First-principles data

## CH3-terminated amorphous SiO2 (4.1 Si-CH3 nm⁻²), C atom (in C2H6Al; bonded to 3 H and Al; one of 2 alike) of reacted AlMe3 (split into C2H6Al (on O) and CH3 (on Si)), at a coverage of 0.69/nm²
HSE06 ΔSCF on r²SCAN+rVV10 geometries results
remark: not checked against measurements; one small patch, and a learned potential made the glass; other products may be lower
C 1s CLS (reference: C bonded to 3 H and Al in TMAl gas): -0.48 eV